Simulation summary

near-interfacial Ge DB with three back bonds to Si in a stack of SiO₂ on strain-relaxed (001) Si₀.₇₅Ge₀.₂₅, Si₀.₇₅Ge₀.₂₅ side of interface 2, d = 0.6 Å by HSE06 hybrid DFT (remark: one site in one model; one charge is only metastable; this method failed its lab check on Si and SiC) -> (+1/0) charge transition level above the VBM of Si₀.₇₅Ge₀.₂₅ -0.23 eV
interstitial H near the interface of HfO2/SiO2 on Si0.75Ge0.25(001) strained to Si, 0.5 Å into the Si0.75Ge0.25 from interface 4, the lower (001) face of Si0.75Ge0.25 against SiO2, bonded to 1 Si at charge +1, bonded to 1 Si at charge -1 by HISS (remark: one site in one model; a metastable level in HSE06; the same calculation in HSE06 missed its lab check) -> (+1/0) charge transition level above the VBM of Si₀.₇₅Ge₀.₂₅ 0.82 eV, (0/-1) charge transition level above the VBM of Si₀.₇₅Ge₀.₂₅ 0.48 eV
vacant Ge site near the interface between a pseudomorphic Si₀.₇₅Ge₀.₂₅ layer and its Si(001) substrate, distance from interface 1 into Si₀.₇₅Ge₀.₂₅ = 0.7 Å, 4 bonds to Si by r2SCAN meta-GGA (remark: one site in one model; the defect moves or rebonds away from this site; the same calculation in HSE06 missed its lab check) -> (-1/-2) charge transition level above the VBM of Si₀.₇₅Ge₀.₂₅ 0.53 eV